DFT results

Task: estimate the WC result for tetragonal AgAl3P2Se2 (P-4m2, tetragonal) (remark: doubtful: it includes the strain energy of another functional's geometry).
Answer: E_f -0.57 eV per atom

Q: What does PET-OMat-S (machine-learned potential) give for Y4Ni2ZnGa (R-3m)?
A: The E_f is -0.41 eV per atom.

Q: What does LDA give for YSiTe3 (P-31m) (remark: doubtful: it includes the strain energy of another functional's geometry)?
A: The E_f is -0.72 eV per atom.

Q: What does r2SCAN+rVV10 give for tetragonal Pt5PbP (P4/mmm, tetragonal)?
A: The E_f is -0.27 eV per atom.

Q: What does MACE-MPA-0 (machine-learned potential) give for trigonal YZrSbO6 (P-31c, trigonal)?
A: The E_f is -2.82 eV per atom.

Task: estimate the vdW-DF-C09 result for monoclinic Co2BiAsS2 (P2_1, monoclinic) (remark: doubtful: it includes the strain energy of another functional's geometry).
Answer: E_f -0.42 eV per atom

Task: estimate the PBEsol result for tetragonal MnCu5Sb (P4/mmm, tetragonal).
Answer: E_f 0.16 eV per atom

Task: estimate the r2SCAN result for rhombohedral Ta4C3P (R-3m, rhombohedral).
Answer: E_f -0.69 eV per atom

Task: estimate the LDA result for rhombohedral Nb2Co3Cu (R-3m, rhombohedral) (remark: doubtful: it includes the strain energy of another functional's geometry).
Answer: E_f -0.11 eV per atom

Task: estimate the PET-MAD-S 1.6+D3(BJ) (machine-learned potential) result for monoclinic HfTeSe4 (C2/m, monoclinic).
Answer: E_f -0.76 eV per atom

Task: estimate the BEEF-vdW result for rhombohedral KRhS2 (R3m, rhombohedral).
Answer: E_f -0.80 eV per atom

Q: What does revTPSS give for trigonal Ga4N2PAs (P3m1, trigonal) (remark: doubtful: it includes the strain energy of another functional's geometry)?
A: The E_f is -0.11 eV per atom.